{"formula": "Pt4Ge", "sg": "I4/mmm", "xc": "PET-MAD, harmonic, on a structure that the potential relaxed and DFT didn't", "lowest optical phonon at Γ (negative if imaginary) by a learned potential [cm⁻¹]": 43, "highest phonon at Γ without the LO shift by a learned potential [cm⁻¹]": 259, "lowest phonon among the waves that double the cell (negative if imaginary) by a learned potential [cm⁻¹]": 27, "most imaginary phonon (negative, or 0 if there is none) by a learned potential [cm⁻¹]": 0, "top of the phonon spectrum by a learned potential [cm⁻¹]": 259, "mean phonon frequency by a learned potential [cm⁻¹]": 125}
{"formula": "GeNbO", "sg": "P-42₁m, #113", "xc": "PET-OMat, harmonic, on a structure that the potential relaxed and DFT didn't", "lowest optical phonon at Γ (negative if imaginary) by a learned potential [cm⁻¹]": -81, "highest phonon at Γ without the LO shift by a learned potential [cm⁻¹]": 774, "lowest phonon among the waves that double the cell (negative if imaginary) by a learned potential [cm⁻¹]": -81, "most imaginary phonon (negative, or 0 if there is none) by a learned potential [cm⁻¹]": -81, "top of the phonon spectrum by a learned potential [cm⁻¹]": 774}